Ba<sub>2</sub>As(0001) surface (P-3m1) / GGA-PBE / surface energy 0.19 J m⁻²
bcc W(3 2 1) surface / GGA-PBE / surface energy 3.50 J m⁻² [observed: W (Im-3m): mean surface energy 2.9 J/m² (crystal-vapor)]
Ga<sub>2</sub>Ir<sub>2</sub>La(1 0 1) surface (P4/nmm) / GGA-PBE / surface energy 1.29 J m⁻²
Au3In (Pmmn), (001) surface / r2SCAN+rVV10 / surface energy 0.89 J m⁻²
CsCl-type CaPd (Pm-3m), (211) surface / r2SCAN+rVV10 / surface energy 1.05 J m⁻²
AlNi<sub>4</sub>La(1 0 0) surface (Cmmm), non-spin-polarized / r²SCAN / surface energy 1.70 J m⁻²
Re<sub>3</sub>P<sub>7</sub>(2 1 1) surface (Im-3m) / r²SCAN / surface energy 0.89 J m⁻²
Ce<sub>2</sub>H<sub>3</sub>N<sub>3</sub>(1 0 1) surface (Pm) / r2SCAN+rVV10 / surface energy 0.85 J m⁻²
Nb3Ru2CuSn3 (Cc), (010) surface / r²SCAN / surface energy 1.90 J m⁻²
ThLa<sub>3</sub>N<sub>4</sub>(1 0 0) surface (Pm-3m) / GGA-PBE / surface energy 0.57 J m⁻²
SnCs<sub>2</sub>BrF<sub>5</sub>(2 1 3) surface (I4mm) / r2SCAN+rVV10 / surface energy 0.17 J m⁻²
Be<sub>2</sub>Ta<sub>3</sub>(1 1 0) surface (P4/mbm) / r²SCAN / surface energy 2.97 J m⁻²
SnBaS<sub>3</sub>(0 1 0) surface (Pnma) / r2SCAN+rVV10 / surface energy 0.63 J m⁻²
TlLiO<sub>2</sub>(0001) surface (R-3m) / r2SCAN+rVV10 / surface energy 0.77 J m⁻²
PtTi(0 1 0) surface (Cmcm) / GGA-PBE / surface energy 1.60 J m⁻²
La2Ru (Pnnm), (101) surface / GGA-PBE / surface energy 0.71 J m⁻²
CaBa(2 1 0) surface (Pm-3m) / r2SCAN+rVV10 (remark: perhaps lowered by a distortion) / surface energy 0.47 J m⁻²
Rh<sub>2</sub>RbAs<sub>2</sub>(0 0 1) surface (I4/mmm), a different cut / r2SCAN+rVV10 / surface energy 0.67 J m⁻²
NaPa9 (C2/m), (001) surface / r²SCAN / surface energy 0.31 J m⁻²
CdPtBa(0 0 1) surface (P4/nmm) / r2SCAN+rVV10 / surface energy 0.47 J m⁻²
InNi<sub>2</sub>Pr<sub>2</sub>(1 1 0) surface (P4/mbm), non-spin-polarized / r²SCAN / surface energy 1.12 J m⁻²
AuBaSi(0 1 1) surface (Immm) / r²SCAN / surface energy 0.53 J m⁻²
Ga<sub>4</sub>V(1 1 0) surface (Im-3m) / r²SCAN / surface energy 0.90 J m⁻²
LuTeBr(0 0 1) surface (P2<sub>1</sub>/m) / r2SCAN+D4 / surface energy 0.07 J m⁻²
Sn<sub>3</sub>AuBa(1 1 2) surface (I4mm) / GGA-PBE / surface energy 0.41 J m⁻²
Ba<sub>3</sub>BO<sub>3</sub>As(0001) surface (P6<sub>3</sub>/mmc) / r2SCAN+rVV10 (remark: may be polar) / surface energy 0.89 J m⁻²
CdCu<sub>2</sub>I<sub>4</sub>(1 1 0) surface (I-42m) / optB86b-vdW / surface energy 0.27 J m⁻²
melilite-type ZnCa<sub>2</sub>Si<sub>2</sub>O<sub>7</sub>(1 1 1) surface / r²SCAN / surface energy 1.15 J m⁻²
Pd<sub>2</sub>BaP<sub>2</sub>(0 0 1) surface (P4/mmm), a different cut / r²SCAN / surface energy 0.93 J m⁻²
VZrGe(1 1 1) surface (P4/nmm) / GGA-PBE / surface energy 1.95 J m⁻²
AlPt<sub>2</sub>Li(1 1 0) surface (Fm-3m) / r²SCAN / surface energy 1.41 J m⁻²
CaPd2Ge2 (I4/mmm), (103) surface / r2SCAN+rVV10 / surface energy 1.08 J m⁻²